{"compound": "near-interface regular Si–O bond, a-SiO2 on a-InGaZnO4", "system": "0.1 Å into the amorphous InGaZnO4 from interface 2, total charge 0, reaction: Si-O + HF → Si-F + H-O", "method": "HISS", "remark": "one path at one site in one model; may include a change elsewhere in the stack; not checked against measurements", "initial-state energy relative to the isolated neutral site and gas-phase HF [eV]": 0.07, "relative energy of the transition state (zero: separated neutral site and HF gas molecule) [eV]": 1.48, "final-state energy on the reaction path, measured from the unreacted neutral site and isolated HF [eV]": 0.34}
{"compound": "near-interface regular In–O bond, a-HfO2 on a-InGaZn4O7", "system": "0.7 Å into the amorphous InGaZn4O7 from interface 2, total charge 0, reaction: among the atoms of In-O + HF, a step that breaks Ga-F, Zn-O, Zn-O, Zn-O, O-Hf, Hf-O, Hf-O and O-H and forms Zn-F, Zn-O, Zn-O, O-Hf, O-Hf, Hf-O, Hf-O and O-H", "method": "r²SCAN+rVV10", "remark": "one path at one site in one model; an end point may not be fully relaxed; may include a change elsewhere in the stack; not checked against measurements", "initial-state energy relative to the isolated neutral site and gas-phase HF [eV]": -1.21, "final-state energy on the reaction path, measured from the unreacted neutral site and isolated HF [eV]": -1.04}
{"compound": "near-interface regular In–O bond, a-Al2O3 on a-InGaZn4O7", "system": "2.0 Å into the amorphous InGaZn4O7 from interface 2, total charge 0, reaction: among the atoms of In-O + HF, a step that breaks In-O, Zn-F, Zn-O, Zn-O, O-H and Al-O and forms In-F, Zn-O, Zn-O, Zn-F, O-Al, Al-O and O-H", "method": "RPBE", "remark": "one path at one site in one model; not checked against measurements", "initial-state energy relative to the isolated neutral site and gas-phase HF [eV]": 0.96, "final-state energy on the reaction path, measured from the unreacted neutral site and isolated HF [eV]": 0.62}
{"compound": "an O vacancy near the interface of GeO2 on Ge(001)", "system": "0.6 Å into the amorphous GeO2 from interface 1, total charge 0, reaction: Ge-Ge + HF → Ge-F + H-Ge", "method": "r²SCAN+rVV10", "remark": "one path at one site in one model; the bonds that change differ from those named; may include a change elsewhere in the stack; not checked against measurements", "initial-state energy relative to the isolated neutral site and gas-phase HF [eV]": -0.61, "relative energy of the transition state (zero: separated neutral site and HF gas molecule) [eV]": 0.34}
{"compound": "a regular Al-O bond near the interface of amorphous Al2O3 on amorphous In3GaZn2O8", "system": "2.8 Å into the amorphous Al2O3 from interface 2, total charge 0, reaction: among the atoms of Al-O + HF, a step that breaks O-Al, Al-O, Al-O and O-H and forms Al-O, Al-O and O-H", "method": "RPBE", "remark": "one path at one site in one model; an end point may not be fully relaxed; not checked against measurements", "initial-state energy relative to the isolated neutral site and gas-phase HF [eV]": 0.51, "final-state energy on the reaction path, measured from the unreacted neutral site and isolated HF [eV]": 0.39}
{"compound": "regular Si-N bond near the interface of Si3N4 on the polar faces of GaN", "system": "1.1 Å into the amorphous Si3N4 from interface 2, the N face, (000-1), of GaN against Si3N4, total charge 0, reaction: Si-N + HF → Si-F + H-N", "method": "r²SCAN+rVV10", "remark": "one path at one site in one model; the bonds that change differ from those named; may include a change elsewhere in the stack; not checked against measurements", "initial-state energy relative to the isolated neutral site and gas-phase HF [eV]": -0.74, "relative energy of the transition state (zero: separated neutral site and HF gas molecule) [eV]": 2.19, "final-state energy on the reaction path, measured from the unreacted neutral site and isolated HF [eV]": -1.01}
{"compound": "a regular Si-O bond near the interface of amorphous HfO2 on amorphous SiO2", "system": "1.3 Å into the amorphous SiO2 from interface 1, total charge 0, reaction: Si-O + HF → Si-F + H-O", "method": "hybrid DFT (HSE06)", "remark": "one path at one site in one model; an end point may not be fully relaxed; the path dips below its start; not checked against measurements", "initial-state energy relative to the isolated neutral site and gas-phase HF [eV]": 0.12}
{"compound": "O vacancy near the SiO2/Si(001) interface (model 2)", "system": "1.4 Å into the Si from interface 1, total charge 0, reaction: Si-Si + HF → Si-F + H-Si", "method": "hybrid DFT (HSE06)", "remark": "one path at one site in one model; may include a change elsewhere in the stack; not checked against measurements", "initial-state energy relative to the isolated neutral site and gas-phase HF [eV]": -0.09, "relative energy of the transition state (zero: separated neutral site and HF gas molecule) [eV]": 1.52, "final-state energy on the reaction path, measured from the unreacted neutral site and isolated HF [eV]": -0.38}
{"compound": "an O vacancy near the interface of SiO2 on Si0.75Ge0.25(001) strained to Si", "system": "0.1 Å into the amorphous SiO2 from interface 1, total charge 0, reaction: Si-Si + HF → Si-F + H-Si", "method": "hybrid DFT (HSE06)", "remark": "one path at one site in one model; not checked against measurements", "initial-state energy relative to the isolated neutral site and gas-phase HF [eV]": 0.06, "relative energy of the transition state (zero: separated neutral site and HF gas molecule) [eV]": 1.80, "final-state energy on the reaction path, measured from the unreacted neutral site and isolated HF [eV]": -1.20}
{"compound": "regular Si-O bond near the interface of Si4O5N2 on Si(001)", "system": "0.7 Å into the Si from interface 1, total charge 0, reaction: Si-O + HF → Si-F + H-O", "method": "DFT (r2SCAN)", "remark": "one path at one site in one model; not checked against measurements", "initial-state energy relative to the isolated neutral site and gas-phase HF [eV]": 0.30, "relative energy of the transition state (zero: separated neutral site and HF gas molecule) [eV]": 0.71, "final-state energy on the reaction path, measured from the unreacted neutral site and isolated HF [eV]": -0.71}
{"compound": "a regular Al-O bond near the interface of Al2O3 on Al0.25Ga0.75N(0001)", "system": "1.6 Å into the amorphous Al2O3 from interface 1, the Ga face, (0001), of Al0.25Ga0.75N against Al2O3, total charge 0, reaction: among the atoms of Al-O + HF, a step that breaks O-Al, Al-F, O-H and Al-F and forms O-H, O-Al, Al-F and Al-F", "method": "RPBE", "remark": "one path at one site in one model; not checked against measurements", "initial-state energy relative to the isolated neutral site and gas-phase HF [eV]": -0.11, "final-state energy on the reaction path, measured from the unreacted neutral site and isolated HF [eV]": 2.14}